Computed values

* paraelectric SbSI: an independent-particle absorption spectrum (r²SCAN, shifted to HSE06's gap) (remark: by direct transitions alone, 0.14 eV above the indirect gap) photon energy at α = 1 × 10⁴ cm⁻¹ 2.34 eV
* RbTeO2F (P21/m): r²SCAN with independent particles and HSE06's gap, where absorption reaches 1 per μm (remark: by direct transitions alone, 0.02 eV above the indirect gap) photon energy at α = 1 × 10⁴ cm⁻¹ 4.39 eV
* NaSnTeI (Pmm2), gap: G0W0, wavelength: 1064, thickness: 500: r²SCAN+rVV10 with independent particles and G0W0's gap, where absorption reaches 1 per μm photon energy at α = 1 × 10⁴ cm⁻¹ 0.71 eV
* RbSnCl3 (Cmcm): r²SCAN+rVV10 with independent particles and HSE06's gap, where absorption reaches 1 per μm (remark: by direct transitions alone, 0.27 eV above the indirect gap) photon energy at α = 1 × 10⁴ cm⁻¹ 3.36 eV
* CsAsF6 (R-3), gap: HSE06, wavelength: 150, thickness: 500: r²SCAN with independent particles and HSE06's gap, where absorption reaches 1 per μm (remark: by direct transitions alone, 0.51 eV above the indirect gap) photon energy at α = 1 × 10⁴ cm⁻¹ 8.87 eV
* ordered Rb0.75K0.25Te (P-6m2): an independent-particle absorption spectrum (r²SCAN, shifted to HSE06's gap) photon energy at α = 1 × 10⁴ cm⁻¹ 3.04 eV, ion-clamped dielectric constant within the independent-particle approximation (IPA) 4.29, variation of the optical absorption onset with polarisation 0.73 eV, computed absorption onset relative to the band gap 1.94 eV
* Na2PtTe2 (Cmc21), gap: own, wavelength: 2000, thickness: 500: r²SCAN with independent particles and r²SCAN's gap, where absorption reaches 1 per μm (remark: by direct transitions alone, 0.57 eV above the indirect gap) photon energy at α = 1 × 10⁴ cm⁻¹ 1.53 eV
* gamma′-GaSe, gap: HSE06, wavelength: 589, thickness: 500: r²SCAN with independent particles and HSE06's gap, where absorption reaches 1 per μm photon energy at α = 1 × 10⁴ cm⁻¹ 1.60 eV